Computed values

GGA-PBE gives LuSc₂N₃ (No. 71) an a-axis length of 3.254 Å, a unit cell dimension b of 4.614 Å, a unit cell dimension c of 9.766 Å, a volumetric mass density of 6.950 g/cm³, a ⟨dNN⟩ of 2.273 Å and a minimum first-shell coordination distance d_min of N of 2.256 Å. GGA-PBEsol gives MnPtAs (No. 216) (ferromagnetic) an a-axis length of 5.924 Å, a volumetric mass density of 10.38 g/cm³ and a ⟨dNN⟩ of 2.565 Å. GGA-PBE predicts that wurtzite HgS (No. 186) (-3.6% uniaxial deformation along [112̄0]) has an a-axis length of 4.265 Å, a unit cell dimension c of 6.982 Å, a volumetric mass density of 7.226 g/cm³, a ⟨dNN⟩ of 2.589 Å, a minimum first-shell coordination distance d_min of S of 2.589 Å and a largest S–ligand distance in the first coordination shell of 2.597 Å. In the lab, unstrained HgS (cinnabar, P3121) shows a density of 8.2 g/cm³ (calculated from cell data, X-ray cell). r²SCAN predicts that Ta₂Nb₃N₅ (No. 12) has an a-axis length of 10.35 Å, a unit cell dimension b of 3.083 Å, a unit cell dimension c of 7.884 Å, a volumetric mass density of 10.96 g/cm³, a ⟨dNN⟩ of 2.157 Å and an angle β between the conventional lattice vectors a and c of 121.2 degrees. PBE+D3(BJ) gives TaWS₂Se₂ (No. 156) (-0.75% uniaxial deformation along [112̄0]) an a-axis length of 3.288 Å, a unit cell dimension c of 12.36 Å, a volumetric mass density of 8.457 g/cm³, a ⟨dNN⟩ of 2.476 Å, a minimum first-shell coordination distance d_min of S of 2.422 Å and a largest S–ligand distance in the first coordination shell of 2.453 Å. LDA predicts that ZrN (No. 194) (-1.5% uniaxial deformation along [112̄0]) has an a-axis length of 3.145 Å, a unit cell dimension c of 5.429 Å, a volumetric mass density of 7.588 g/cm³, a ⟨dNN⟩ of 2.253 Å, a minimum first-shell coordination distance d_min of Zr of 2.253 Å and a largest Zr–ligand distance in the first coordination shell of 2.274 Å. Experimentally, unstrained ZrN (cubic, Fm-3m) has a density of 7.32 g/cm³ (293 K). PBE+D3(BJ) gives In6Ga2Se5S3 (P3m1) (+1.5% uniaxial strain along [1-100]) an a-axis length of 3.948 Å, a unit cell dimension c of 32.35 Å, a volumetric mass density of 5.064 g/cm³, a ⟨dNN⟩ of 2.572 Å, a minimum first-shell coordination distance d_min of Ga of 2.522 Å and a largest Ga–ligand distance in the first coordination shell of 2.631 Å. GGA-PBE predicts that Pd₅AuSn₂ (No. 25) (at 2.5 gigapascals) has an a-axis length of 4.683 Å, a unit cell dimension b of 5.832 Å, a unit cell dimension c of 4.858 Å, a volumetric mass density of 12.10 g/cm³, a ⟨dNN⟩ of 2.806 Å and an average Au-site bond length (12 nearest neighbors) of 2.876 Å.